According to transition-state theory on rev-vdW-DF2//r2SCAN+rVV10, the reaction O-H* + SiMe2(C2H4CF3)(NMe2) → O-SiMe2(C2H4CF3)* + HNMe2 (SiMe2(C2H4CF3)(NMe2) = (dimethylamino)dimethyl(3,3,3-trifluoropropyl)silane) on amorphous SiO2 with 4.1 OH per 100 Å² of surface (in-plane cell area 1.45 nm², pressure of the gas 10 Pa) (remark: not checked against measurements; one patch of a glass that a learned potential made; the slab has a lower form) has an Arrhenius desorption energy E_des of the gaseous product, T = 250 °C of 0.32 eV and a lg(k_des/s⁻¹) for gaseous product desorption, T = 250 °C of 12.7.

According to HSE06 on r2SCAN geometries, an In atom (bonded to 5 O; 3.37 Å from the defect) at an O vacancy holding two H (charge +2; as one H on metal and a hydroxyl; the missing O was bonded to 2 In and 2 Zn; nearest metals In at 2.0 Å, In at 2.2 Å, Zn at 2.2 Å, Zn at 2.3 Å and Ga at 3.4 Å) in reduced-density amorphous InGaZnO4 (ρ = 5.24 g cm⁻³) (remark: such values missed their lab check, which had only other elements; a learned potential made the glass) has a QCC C_Q for In-115 of -243 MHz.